DFT results

Q: What does r2SCAN give for La6N5 (C2/m)?
A: The energy of formation is -1.4 eV per atom.

Task: estimate the r2SCAN result for BaNO11P3 (P21/c).
Answer: energy of formation -2.0 eV per atom

Task: estimate the r2SCAN result for cubic double perovskite CdO6Sr2W (Fm-3m).
Answer: energy of formation -2.6 eV per atom

Q: What does r2SCAN+rVV10 give for Cs3NaNp3S8 (R-3m)?
A: The energy of formation is -1.7 eV per atom.

Task: estimate the r2SCAN result for Bi3I2O4Tl (Amm2).
Answer: energy of formation -1.1 eV per atom

Task: estimate the r2SCAN+rVV10 result for ordered Rb1.5Li0.5USe3 (C2/m).
Answer: energy of formation -1.6 eV per atom

Task: estimate the r2SCAN result for Ag3Al2La (Cmmm).
Answer: energy of formation -0.4 eV per atom

Task: estimate the r2SCAN result for CuGa2PtSr (P4/nmm).
Answer: energy of formation -0.7 eV per atom

Q: What does r2SCAN+U give for Cl16Ti7 (P21/c)?
A: The energy of formation is -1.9 eV per atom.

Task: estimate the r2SCAN result for Cu3InS4 (I-42m).
Answer: energy of formation -0.5 eV per atom

Task: estimate the r2SCAN+rVV10 result for C5H10ClN3 (P212121).
Answer: energy of formation -0.2 eV per atom

Q: What does r2SCAN give for Ge13PPdSi17 (P1)?
A: The energy of formation is 0.0 eV per atom.

Task: estimate the r2SCAN result for B2MoSc (Pmc21).
Answer: energy of formation -0.6 eV per atom

Q: What does r2SCAN+rVV10 give for Bi2CaPt2 (P21/m)?
A: The energy of formation is -0.6 eV per atom.

Task: estimate the r2SCAN+rVV10 result for K3CeP2S8 (P21/c).
Answer: energy of formation -1.3 eV per atom

Task: estimate the r2SCAN+U result for diplutonium trioxide (Pu2O3) (P-3m1).
Answer: energy of formation -3.5 eV per atom
In experiments on Pu2O3 (P-3m1), the formation enthalpy is -408.7 kcal/mol (hexagonal, derived from high-temperature data corrected to 298 K, emf oxygen potentials).